BaZr8Te9 (P-6m2) by DFT (r2SCAN) → shear modulus 44 GPa, Young's modulus 113 GPa
trigonal In34WN36 (#143), (10-10) surface plane by DFT (r2SCAN) → surface energy 1.51 J/m²
Sc3Sn (P63/mmc) by DFT (r2SCAN) → net moment 0.59 μB per atom
SmPd2Al3 (P6/mmm), (11-20) surface by DFT (r2SCAN) → work function 4.00 eV
CoRhGa2 (P4/mmm) by DFT (r2SCAN) → volume 12.7 Å³ per atom
triclinic Ti16Ge8O47Se (#1), no spin by hybrid DFT (HSE06) → density 2.55 g/cm³
cubic LiAuSi (#216) by DFT (r2SCAN) → shear modulus 19.7 GPa, Young's modulus 54.8 GPa
monoclinic BeSb2 (#15) by r2SCAN+rVV10 → volume 25.9 Å³ per atom